Relaxed structures from a DFT study of Ga on Hf's site near the interface of amorphous HfO2 on amorphous InGaZn4O7

They can include metastable forms and reference structures, such as a clean host or a free molecule. Learned potentials proposed many of the starting structures, and made any amorphous part.

A periodic cell (Ga12Hf39In11O157Zn44, charge +1), relaxed in r2SCAN:
263
Lattice="11 0 0 0 11 0 0 0 26.5684" pbc="T T T"
O 4.685 8.943 0.259
O 5.518 7.745 0.495
O 2.997 6.726 0.617
O 0.014 7.198 0.58
In 1.401 2.609 0.832
O 9.535 9.499 0.882
Zn 10.963 10.853 0.928
O 1.835 10.04 0.997
Zn 7.346 6.764 1.101
Zn 6.091 1.746 1.199
Zn 3.428 0.229 1.393
O 1.465 4.583 1.41
O 6.07 5.302 1.351
Zn 2.761 8.48 1.528
In 7.703 10.375 1.583
Zn 4.46 6.235 1.942
O 5.282 0.074 1.99
O 10.878 1.576 2.013
O 7.895 1.386 2.06
Zn 10.082 7.934 2.199
O 2.667 1.82 2.358
O 8.408 7.077 2.628
O 8.843 4.052 2.699
Zn 6.86 4.178 2.748
Ga 9.295 2.302 2.76
O 5.477 2.836 2.772
O 4.034 7.905 2.929
Zn 1.378 5.252 3.164
Zn 5.241 9.325 3.269
O 7.12 9.619 3.398
O 3.424 5.474 3.53
In 3.625 3.366 3.611
Zn 1.04 1.76 3.662
O 0.035 6.523 3.655
Zn 5.199 1.014 3.759
O 10.208 9.163 3.911
In 8.952 5.68 4.111
O 1.593 3.559 4.283
O 4.079 10.541 4.325
O 9.898 1.834 4.502
O 6.984 4.87 4.604
O 2.09 8.391 4.591
Ga 3.479 7.024 4.671
Zn 8.228 8.799 4.683
Zn 10.12 10.931 4.734
Ga 0.325 7.949 4.795
O 1.233 0.307 5.085
O 4.669 2.33 5.181
Ga 2.669 10.023 5.268
Zn 6.219 3.415 5.564
O 5.016 7.467 5.599
O 8.23 7.165 5.672
Zn 0.998 4.676 5.838
O 9.998 4.949 5.837
Zn 9.506 3.057 6.07
Zn 6.451 6.197 6.053
O 8.835 10.328 6.086
O 2.372 6.087 6.183
O 5.969 10.853 6.432
Ga 1.141 1.357 6.647
O 0.042 7.918 6.6
Zn 4.622 1.196 6.734
O 7.704 2.422 6.688
Zn 5.33 9.039 6.693
Ga 7.625 0.497 6.907
O 0.456 3.022 6.88
O 5.361 4.659 6.944
O 3.197 9.396 6.963
In 9.437 6.543 7.34
O 2.797 1.058 7.394
Zn 10.18 9.569 7.427
Zn 3.647 5.304 7.498
Zn 1.939 7.694 7.574
O 10.988 0.356 7.683
O 7.688 5.475 8.04
O 6.312 8.31 8.302
In 6.565 3.66 8.435
O 5.194 2.039 8.465
Ga 2.618 10.446 8.51
O 7.709 0.284 8.732
Zn 0.63 3.888 8.694
O 10.726 5.599 8.729
O 3.406 6.914 8.84
O 9.349 8.38 8.766
O 1.329 9.141 8.84
O 2.595 4.151 8.869
Zn 3.304 2.357 9.194
Ga 0.208 0.934 9.436
Zn 4.617 8.349 9.396
Zn 5.731 0.558 9.569
In 6.744 6.461 9.601
O 4.172 10.248 9.598
O 2.014 0.797 9.836
O 10.672 2.617 9.805
In 7.663 9.356 9.784
O 5.332 4.914 10.042
Zn 8.254 1.356 10.419
O 7.352 3.123 10.418
In 3.279 5.516 10.449
In 10.883 8.945 10.356
O 10.077 10.901 10.394
Ga 10.282 5.913 10.463
O 6.04 8.014 10.823
O 8.434 6.13 10.892
O 4.059 2.114 11.031
O 6.865 0.005 11.07
O 0.514 7.12 11.108
Zn 5.563 3.363 11.367
In 3.334 0.001 11.53
O 8.903 8.896 11.508
Zn 8.414 4.269 11.636
O 10.416 4.553 11.723
Zn 10.774 2.631 11.768
O 1.589 9.815 11.932
O 2.287 4.609 12.084
O 3.71 6.906 12.084
Zn 2.07 7.975 12.164
O 9.075 1.619 12.291
Zn 9.394 10.653 12.254
Zn 2.742 2.682 12.399
Zn 8.309 7.389 12.544
Ga 5.173 7.96 12.537
O 4.709 9.746 12.594
Zn 6.376 10.799 12.929
O 1.019 1.842 12.988
Zn 0.566 5.468 13.054
O 5.147 4.026 13.173
O 6.542 7.039 13.403
O 3.728 0.962 13.456
O 8.194 4.122 13.571
Zn 3.485 5.14 13.619
Zn 1.056 10.887 13.689
O 6.551 1.629 13.781
O 1.404 7.131 13.775
Ga 8.281 2.29 13.869
O 9.562 6.68 13.876
O 10.219 9.994 13.872
Zn 6.492 5.098 13.972
Zn 10.758 8.142 14.307
O 7.17 9.602 14.267
O 2.966 3.229 14.402
O 10.958 4.294 14.641
Zn 4.085 10.277 14.595
Hf 4.819 2.256 14.674
O 4.52 8.221 14.74
O 2.191 9.753 14.89
Hf 1.153 2.715 14.997
O 9.343 1.55 15.181
Hf 9.301 5.271 15.336
Hf 2.585 7.73 15.408
Hf 8.748 10.349 15.352
O 3.125 5.773 15.456
Hf 6.516 7.855 15.499
O 0.993 0.884 15.631
O 7.284 5.905 15.602
O 4.768 0.703 16.015
O 5.141 3.778 16.055
O 0.644 7.981 16.145
O 8.476 8.362 16.094
O 8.238 3.773 16.253
O 7.531 0.505 16.499
O 10.234 10.033 16.629
O 1.873 3.323 16.832
Hf 1.311 10.283 16.862
O 5.41 6.565 17.012
O 5.897 9.117 16.988
Hf 3.431 4.645 17.131
O 9.835 6.035 17.127
Hf 8.764 2.058 17.225
O 2.898 8.76 17.195
Hf 6.637 4.733 17.377
Hf 10.08 8.05 17.427
Hf 5.86 0.085 17.637
O 1.981 0.669 18.109
O 10.293 3.521 18.11
Hf 4.499 7.94 18.157
O 10.205 1.042 18.301
O 7.296 2.893 18.346
O 3.015 6.222 18.355
Hf 0.961 2.292 18.521
O 4.936 4.276 18.524
O 0.322 9.38 18.643
O 7.732 5.84 18.782
O 7.561 0.312 18.949
O 8.763 8.655 18.916
O 4.731 9.891 18.934
O 5.12 1.494 19.194
Hf 9.622 5.107 19.205
O 2.364 3.778 19.256
O 0.327 6.81 19.358
Hf 9.401 10.595 19.56
O 5.67 7.435 19.792
Hf 4.239 3.215 20.102
Hf 1.897 5.651 20.103
Hf 7.256 1.989 20.274
Hf 7.702 7.621 20.259
O 8.67 3.649 20.442
Hf 1.077 8.733 20.357
O 0.685 1.976 20.54
Hf 4.377 10.95 20.54
O 2.423 10.262 20.624
O 2.76 7.552 20.678
O 9.022 1.124 20.835
O 10.991 4.652 20.773
O 9.034 6.382 20.985
O 10.909 10.321 21.056
O 3.374 1.639 21.206
O 5.94 3.344 21.156
O 3.647 5.015 21.206
O 6.233 0.465 21.34
O 8.419 9.505 21.295
Hf 10.067 2.722 21.567
Hf 4.748 7.334 21.623
O 4.762 9.41 21.848
Hf 1.623 0.685 21.865
O 0.023 7.939 22.072
O 6.773 7.974 22.137
O 1.455 5.902 22.369
O 5.903 5.845 22.499
Hf 10.288 5.882 22.489
Hf 6.67 10.018 22.607
O 7.905 2.458 22.747
Hf 9.995 9.807 22.872
O 10.891 1.164 22.97
O 1.871 3.247 23.027
Hf 6.613 4.046 22.997
O 1.474 9.738 23.083
O 10.37 3.906 23.228
Hf 3.057 4.73 23.172
O 3.674 7.187 23.329
Hf 1.668 7.702 23.45
O 8.361 5.448 23.538
O 8.336 10.791 23.598
O 4.704 3.506 23.652
O 2.445 0.9 23.834
O 8.943 8.185 23.778
Hf 7.159 7.055 24.037
O 5.72 0.592 24.084
O 5.924 8.806 24.445
Hf 0.582 2.503 24.483
O 0.114 6.771 24.55
Hf 7.806 1.455 24.603
Hf 4.045 1.929 24.799
Zn 9.178 4.093 24.94
O 2.639 5.719 24.924
O 10.788 9.71 24.897
O 7.217 3.5 25.005
O 5.661 5.961 25.073
Hf 1.824 10.429 25.12
O 9.549 2.066 25.156
O 2.441 8.491 25.191
Hf 4.138 7.259 25.491
O 2.441 2.911 25.591
Ga 5.516 10.292 25.551
Hf 9.858 8.109 25.692
O 0.048 4.138 25.774
O 3.772 0.09 25.901
O 0.802 0.977 26.043
O 8.112 7.135 25.956
Zn 5.875 4.346 26.194
O 7.047 0.099 26.282
O 5.1 2.563 26.373
Hf 1.181 5.751 26.356

A periodic cell (Ga12Hf39In11O157Zn44, charge +1), relaxed in r2SCAN:
263
Lattice="11 0 0 0 11 0 0 0 26.5684" pbc="T T T"
O 4.395 8.523 0.23
O 10.97 7.151 0.555
O 2.941 6.461 0.658
In 1.426 2.555 0.852
O 6.796 9.015 0.859
O 9.706 9.512 0.873
Zn 0.138 10.806 0.996
Zn 7.324 7.106 1.103
O 6.149 5.552 1.341
O 1.899 9.994 1.273
Zn 5.848 1.767 1.386
O 1.234 4.506 1.475
Zn 2.818 8.348 1.463
O 5.192 10.939 1.456
In 8.009 10.36 1.771
O 7.883 1.394 1.853
O 10.861 1.566 2.009
Zn 4.403 6.043 1.973
Zn 3.326 0.081 2.057
Zn 10.155 7.889 2.183
O 2.624 1.865 2.443
Zn 5.466 9.159 2.485
Ga 9.258 2.335 2.662
O 5.484 3.104 2.702
O 8.852 4.097 2.658
Zn 6.891 4.37 2.704
O 8.395 7.275 2.757
O 4.2 7.799 2.904
Zn 1.448 5.181 3.22
O 3.44 5.396 3.601
O 0.08 6.518 3.634
O 7.006 9.975 3.633
Zn 0.958 1.845 3.693
In 3.722 3.202 3.728
O 10.223 9.189 3.902
O 3.94 10.57 3.932
In 8.996 5.726 4.103
Zn 5.691 0.246 4.418
O 9.841 1.853 4.438
O 1.687 3.519 4.416
O 2.152 8.357 4.547
O 7.065 4.88 4.629
Ga 3.58 7.021 4.629
Zn 8.202 8.787 4.628
Zn 10.141 10.952 4.731
Ga 0.368 7.96 4.759
O 1.242 0.316 5.069
O 4.954 2.048 5.078
Ga 2.712 10.033 5.134
Zn 6.321 3.351 5.459
O 8.248 7.195 5.676
O 5.02 7.369 5.722
O 10.018 4.963 5.829
Zn 1.017 4.691 5.895
Zn 9.518 3.069 6.041
Zn 6.5 6.133 6.106
O 8.862 10.351 6.087
O 2.368 6.096 6.231
O 5.982 10.83 6.384
Ga 1.162 1.362 6.633
O 0.068 7.93 6.563
O 7.739 2.404 6.7
Zn 4.654 1.293 6.812
Zn 5.33 8.969 6.757
O 3.278 9.513 6.85
Ga 7.668 0.493 6.928
O 0.422 3.003 6.888
O 5.327 4.497 6.871
In 9.447 6.567 7.324
O 2.819 1.136 7.402
Zn 10.21 9.563 7.391
Zn 3.691 5.301 7.471
Zn 1.966 7.664 7.542
O 0.046 0.329 7.68
O 7.612 5.521 7.961
O 6.34 8.338 8.34
In 6.568 3.652 8.408
O 5.22 2.017 8.521
Ga 2.655 10.465 8.457
O 7.694 0.269 8.738
Zn 0.626 3.882 8.692
O 10.688 5.575 8.713
O 9.395 8.383 8.749
O 3.467 6.914 8.825
O 1.417 9.116 8.793
O 2.591 4.154 8.865
Zn 3.298 2.368 9.218
Ga 0.226 0.93 9.429
Zn 4.634 8.355 9.453
Zn 5.742 0.544 9.638
In 6.738 6.459 9.606
O 4.186 10.25 9.579
O 2.029 0.779 9.826
O 10.672 2.605 9.803
In 7.709 9.345 9.797
O 5.334 4.9 10.01
In 10.95 8.947 10.322
Zn 8.272 1.363 10.416
O 7.368 3.128 10.393
In 3.278 5.522 10.433
O 10.094 10.882 10.371
Ga 10.293 5.919 10.453
O 6.059 8.003 10.85
O 8.44 6.125 10.867
O 4.074 2.099 11.036
O 0.564 7.107 11.051
O 6.914 10.99 11.093
Zn 5.576 3.367 11.352
O 8.949 8.87 11.497
In 3.325 10.992 11.527
Zn 8.424 4.271 11.626
O 10.426 4.558 11.712
Zn 10.783 2.635 11.764
O 1.583 9.795 11.908
O 2.294 4.603 12.065
O 3.724 6.898 12.079
Zn 2.081 7.962 12.165
Zn 9.415 10.636 12.242
O 9.092 1.611 12.279
Zn 2.754 2.679 12.392
Zn 8.312 7.387 12.54
Ga 5.177 7.957 12.571
O 4.718 9.746 12.569
Zn 6.383 10.787 12.942
O 1.03 1.83 12.966
Zn 0.576 5.46 13.055
O 5.159 4.022 13.153
O 6.56 7.035 13.412
O 3.728 0.944 13.461
O 8.194 4.115 13.554
Zn 3.501 5.136 13.594
Zn 1.052 10.879 13.688
O 6.554 1.621 13.778
O 1.407 7.126 13.768
Ga 8.283 2.283 13.851
O 9.572 6.676 13.865
O 10.222 9.984 13.869
Zn 6.493 5.093 13.973
Zn 10.766 8.136 14.32
O 7.173 9.601 14.286
O 2.973 3.222 14.379
O 10.952 4.281 14.625
Zn 4.094 10.274 14.6
Hf 4.822 2.243 14.673
O 4.536 8.224 14.714
O 2.196 9.739 14.872
Hf 1.16 2.71 14.977
O 9.323 1.534 15.171
Hf 9.301 5.273 15.326
O 3.136 5.767 15.422
Hf 2.598 7.722 15.41
Hf 8.76 10.334 15.37
Hf 6.525 7.854 15.522
O 0.992 0.879 15.606
O 7.282 5.905 15.602
O 4.79 0.702 16.024
O 5.135 3.78 16.028
O 0.667 7.95 16.148
O 8.487 8.353 16.11
O 8.224 3.776 16.228
O 7.571 0.461 16.571
O 10.272 10.007 16.616
O 1.878 3.32 16.801
Hf 1.334 10.283 16.852
O 5.398 6.571 17.015
O 5.891 9.109 17.013
Hf 3.426 4.643 17.105
O 9.84 6.034 17.112
Hf 8.772 2.082 17.205
O 2.926 8.779 17.18
Hf 6.627 4.721 17.366
Hf 10.12 8.042 17.454
Hf 5.869 0.072 17.67
O 10.294 3.517 18.039
O 1.984 0.69 18.078
Hf 4.489 7.935 18.188
O 10.176 1.034 18.3
O 7.27 2.847 18.317
O 2.995 6.227 18.307
Hf 0.952 2.299 18.495
O 4.92 4.264 18.499
O 0.364 9.393 18.637
O 7.714 5.824 18.739
O 8.782 8.663 18.922
O 7.498 0.261 19.046
O 4.753 9.886 18.985
O 5.134 1.493 19.242
O 2.35 3.791 19.22
Hf 9.606 5.112 19.157
O 0.306 6.838 19.311
Hf 9.381 10.611 19.57
O 5.655 7.409 19.827
Hf 4.213 3.231 20.089
Hf 1.874 5.677 20.061
Hf 7.237 1.986 20.301
O 8.689 3.628 20.339
Hf 7.686 7.655 20.268
Hf 1.099 8.783 20.361
O 0.688 1.984 20.504
O 2.784 7.578 20.595
O 2.437 10.31 20.601
Hf 4.404 10.972 20.587
O 10.984 4.661 20.716
O 9.014 1.133 20.847
O 9.014 6.383 20.925
O 5.931 3.416 21.127
O 10.91 10.349 21.051
O 3.374 1.668 21.214
O 3.602 5.012 21.179
O 8.374 9.497 21.299
O 6.2 0.524 21.511
Hf 10.081 2.763 21.519
Hf 4.699 7.378 21.656
Hf 1.622 0.724 21.863
O 4.773 9.426 21.894
O 10.971 8.001 22.066
O 6.747 7.921 22.154
O 1.419 5.957 22.304
Hf 10.246 5.894 22.453
O 7.93 2.591 22.637
O 5.699 5.871 22.674
Hf 6.69 9.952 22.696
O 10.853 1.183 22.938
O 1.758 3.286 22.94
Hf 9.959 9.859 22.857
Hf 6.521 4.107 22.978
O 1.64 9.753 23.046
Hf 2.99 4.704 23.127
O 10.31 3.949 23.186
O 3.571 7.285 23.349
O 8.277 5.518 23.45
Hf 1.553 7.724 23.464
O 8.347 10.88 23.547
O 4.633 3.463 23.66
O 2.351 1.04 23.834
O 8.832 8.302 23.807
Hf 7.105 7.112 24.139
O 5.899 0.789 24.185
Hf 7.951 1.64 24.419
Hf 0.586 2.489 24.469
O 10.97 6.735 24.481
O 6.035 8.932 24.514
O 10.806 9.685 24.771
Zn 9.176 4.255 24.91
O 2.479 5.677 24.855
Hf 4.038 1.936 24.966
O 7.214 3.588 24.963
Hf 1.913 10.432 25.062
O 9.625 2.117 25.181
O 5.617 6.122 25.27
O 2.175 8.396 25.286
O 6.492 0.501 25.543
Hf 3.913 7.155 25.466
O 2.401 2.959 25.612
Hf 9.859 8.112 25.644
O 3.813 10.971 25.638
O 0.005 4.143 25.715
O 8.205 6.986 25.929
O 0.868 0.91 26.056
Ga 5.441 9.935 26.216
Zn 5.942 4.432 26.268
Hf 1.101 5.675 26.397
O 5.035 2.732 26.468

A periodic cell (Ga12Hf39In11O157Zn44, charge +1), relaxed in r2SCAN:
263
Lattice="11 0 0 0 11 0 0 0 26.5684" pbc="T T T"
O 3.068 6.745 0.648
O 0.03 7.193 0.6
In 1.585 2.541 0.784
O 9.599 9.529 0.864
O 6.363 8.896 0.998
Zn 0.058 10.846 0.988
Zn 7.264 7.131 1.094
O 6.126 5.546 1.317
Zn 5.896 1.848 1.407
O 1.492 4.539 1.4
O 1.777 9.962 1.508
In 7.798 10.427 1.546
O 5.114 0.039 1.689
Zn 2.566 8.301 1.741
O 10.881 1.646 1.948
Zn 4.418 6.052 2.013
Zn 3.238 0.063 2.197
O 7.811 1.416 2.18
Zn 10.105 7.962 2.185
O 2.615 1.878 2.477
Ga 9.282 2.356 2.691
O 5.424 3.219 2.657
O 8.882 4.128 2.661
Zn 6.916 4.382 2.689
O 8.368 7.283 2.748
Zn 5.409 9.164 2.776
O 4.108 7.807 2.916
Zn 1.425 5.168 3.189
O 3.425 5.416 3.609
O 0.086 6.512 3.628
O 7.016 9.986 3.606
Zn 0.94 1.868 3.677
In 3.712 3.237 3.741
O 10.224 9.177 3.906
O 3.974 10.529 4.03
In 9.003 5.739 4.101
Zn 5.751 0.318 4.378
O 1.671 3.551 4.404
O 9.93 1.876 4.452
O 2.13 8.359 4.548
Zn 8.199 8.773 4.544
O 7.07 4.902 4.619
Ga 3.531 6.992 4.697
Zn 10.132 10.954 4.706
Ga 0.35 7.951 4.771
O 1.252 0.311 5.069
O 4.975 2.075 5.054
Ga 2.696 10.021 5.187
Zn 6.339 3.375 5.456
O 8.262 7.215 5.663
O 5.036 7.401 5.681
O 10.026 4.976 5.836
Zn 1.018 4.704 5.893
Zn 9.541 3.076 6.051
Zn 6.506 6.157 6.095
O 8.874 10.376 6.081
O 2.39 6.107 6.229
O 5.991 10.851 6.366
Ga 1.163 1.36 6.627
O 0.078 7.932 6.579
O 7.753 2.42 6.692
Zn 5.346 8.992 6.738
Zn 4.658 1.299 6.786
Ga 7.674 0.505 6.922
O 0.446 3.011 6.894
O 5.331 4.516 6.864
O 3.263 9.47 6.887
In 9.445 6.578 7.325
O 2.829 1.119 7.384
Zn 10.193 9.575 7.38
Zn 3.696 5.298 7.497
Zn 1.972 7.683 7.565
O 0.057 0.329 7.685
O 7.612 5.535 7.955
O 6.333 8.347 8.331
In 6.572 3.662 8.402
O 5.218 2.03 8.501
Ga 2.652 10.469 8.47
O 7.692 0.279 8.733
Zn 0.627 3.886 8.699
O 10.688 5.58 8.713
O 9.385 8.395 8.745
O 3.465 6.912 8.83
O 1.416 9.123 8.823
O 2.594 4.159 8.868
Zn 3.303 2.372 9.211
Ga 0.226 0.934 9.43
Zn 4.63 8.362 9.444
Zn 5.74 0.562 9.628
In 6.738 6.467 9.604
O 4.189 10.259 9.583
O 2.032 0.794 9.823
O 10.669 2.608 9.804
In 7.698 9.356 9.794
O 5.337 4.905 10.008
In 10.932 8.95 10.323
Zn 8.275 1.364 10.418
O 7.367 3.129 10.388
In 3.282 5.524 10.444
O 10.091 10.892 10.376
Ga 10.291 5.919 10.453
O 6.056 8.011 10.845
O 8.438 6.125 10.864
O 4.078 2.106 11.028
O 0.551 7.113 11.057
O 6.907 10.998 11.087
Zn 5.576 3.369 11.352
O 8.943 8.878 11.495
In 3.329 10.995 11.525
Zn 8.424 4.267 11.622
O 10.425 4.556 11.709
Zn 10.776 2.631 11.768
O 1.585 9.804 11.912
O 2.295 4.603 12.071
O 3.718 6.911 12.07
Zn 2.071 7.966 12.162
Zn 9.416 10.638 12.249
O 9.086 1.608 12.289
Zn 2.75 2.674 12.391
Zn 8.314 7.388 12.535
Ga 5.173 7.959 12.57
O 4.721 9.753 12.576
Zn 6.389 10.792 12.942
O 1.026 1.825 12.964
Zn 0.572 5.453 13.054
O 5.148 4.021 13.156
O 3.722 0.954 13.448
O 6.56 7.029 13.399
O 8.191 4.107 13.548
Zn 3.484 5.122 13.617
Zn 1.056 10.871 13.685
O 6.551 1.626 13.777
O 1.406 7.118 13.765
Ga 8.284 2.277 13.869
O 9.568 6.663 13.858
O 10.223 9.974 13.874
Zn 6.493 5.091 13.957
Zn 10.759 8.12 14.319
O 7.186 9.587 14.267
O 2.959 3.218 14.384
O 10.951 4.269 14.617
Zn 4.09 10.273 14.586
Hf 4.815 2.247 14.669
O 4.537 8.206 14.7
O 2.202 9.731 14.869
Hf 1.147 2.691 14.982
O 9.351 1.534 15.177
Hf 9.295 5.249 15.314
O 3.121 5.762 15.447
Hf 2.599 7.722 15.399
Hf 8.764 10.321 15.366
Hf 6.532 7.847 15.506
O 0.998 0.853 15.603
O 7.28 5.893 15.591
O 4.767 0.688 16.003
O 5.118 3.771 16.041
O 0.662 7.96 16.145
O 8.49 8.342 16.101
O 8.218 3.751 16.217
O 7.528 0.486 16.485
O 10.253 10.002 16.649
O 1.862 3.302 16.803
Hf 1.325 10.267 16.857
O 5.409 6.57 17.005
O 5.896 9.105 16.991
Hf 3.407 4.635 17.124
O 9.831 6.016 17.092
Hf 8.75 2.05 17.214
O 2.927 8.759 17.175
Hf 6.628 4.729 17.359
Hf 10.118 8.014 17.456
Hf 5.858 0.074 17.634
O 1.969 0.669 18.091
O 10.278 3.511 18.069
Hf 4.499 7.923 18.172
O 10.193 1.029 18.282
O 7.275 2.896 18.32
O 3.007 6.229 18.351
Hf 0.933 2.285 18.509
O 4.92 4.287 18.5
O 7.728 5.841 18.746
O 0.377 9.341 18.654
O 7.564 0.328 18.93
O 8.776 8.659 18.916
O 4.755 9.869 18.961
O 5.109 1.482 19.166
O 2.339 3.799 19.203
Hf 9.622 5.112 19.169
O 0.272 6.75 19.287
Hf 9.396 10.6 19.556
O 5.638 7.39 19.833
Hf 4.206 3.218 20.065
Hf 1.871 5.66 20.086
Hf 7.25 2.003 20.254
Hf 7.687 7.634 20.254
O 8.677 3.638 20.387
Hf 1.109 8.797 20.404
O 0.631 1.972 20.511
Hf 4.384 10.962 20.545
O 2.427 10.313 20.621
O 2.748 7.537 20.688
O 9.002 1.118 20.836
O 10.965 4.65 20.772
O 9.004 6.382 20.954
O 3.371 1.67 21.148
O 5.915 3.368 21.105
O 10.898 10.341 21.053
O 6.235 0.483 21.311
O 3.543 4.9 21.258
O 8.389 9.527 21.283
Hf 10.019 2.731 21.575
Hf 4.75 7.368 21.686
Hf 1.627 0.768 21.873
O 4.777 9.428 21.895
O 10.989 7.939 22.064
O 6.775 7.968 22.14
O 1.407 5.881 22.389
Hf 10.252 5.866 22.46
O 5.855 5.865 22.648
Hf 6.717 10.06 22.59
O 7.922 2.534 22.701
O 1.675 3.034 22.864
Hf 9.996 9.875 22.886
O 10.868 1.075 23.018
Hf 6.516 3.996 22.965
O 1.532 9.707 23.019
O 10.332 3.9 23.244
Hf 2.848 4.515 23.163
O 3.591 7.233 23.345
O 8.369 5.446 23.477
Hf 1.573 7.699 23.462
O 4.594 3.525 23.642
O 8.34 10.863 23.586
O 2.608 0.84 23.742
O 8.899 8.251 23.796
O 5.759 0.87 23.98
Hf 7.221 7.003 24.051
Hf 0.436 2.476 24.523
O 0.042 6.751 24.548
O 6.286 8.92 24.46
Hf 7.695 1.453 24.645
Hf 4.169 1.819 24.821
O 10.831 9.684 24.826
Zn 9.089 4.114 24.931
O 2.532 5.654 24.901
O 7.14 3.565 24.979
Hf 1.919 10.447 25.015
O 4.997 9.01 25.124
O 9.488 2.087 25.196
O 5.667 6.194 25.268
O 2.303 8.46 25.28
O 2.335 2.94 25.427
Hf 3.938 7.133 25.397
Hf 9.867 8.121 25.682
O 10.933 4.171 25.778
O 3.695 0.086 25.959
O 0.853 0.893 26.035
O 8.201 7.033 25.95
O 7.011 0.31 26.285
Zn 5.885 4.416 26.26
O 5.028 2.67 26.424
Hf 1.083 5.679 26.363
Ga 5.402 10.326 26.49
